According to r2SCAN, ordered Sc0.375In0.375Al0.25N (P2/m, #10) (-1% uniaxial deformation along [010]) has an energy relative to the unstrained cell of 1.202 meV/atom and a uniaxial stress, positive in tension of -3.499 GPa.
At the rVV10 level, Cu2SnCl6 (R3) (-1.5% biaxial strain in the (0001) plane) shows an energy relative to the unstrained cell of 2.063 meV/atom and a mean in-plane stress, positive in tension of -0.972 GPa.
According to PBEsol, w-aluminum nitride (shear strain of +0.75% between the [0001] and [1-100] directions) has an energy relative to the unstrained cell of 0.203 meV/atom and a shear stress of 0.837 GPa.
According to MACE-MPA-0+D3(BJ) (machine-learned potential), GaInO3 (Cmc21, #36) (-1.5% uniaxial deformation along [100]) has an energy relative to the unstrained cell of 1.635 meV/atom and a uniaxial stress, positive in tension of -2.735 GPa.
At the BEEF-vdW level, AuCs2Cl (Cmcm, #63) (under biaxial strain of +2.4% in the (001) plane, other dimensions fixed) (remark: doubtful: it relaxed to a cell whose proportions differ from the given one's by over 8%) shows an energy relative to the unstrained cell of 2.383 meV/atom and a mean in-plane stress, positive in tension of 0.373 GPa.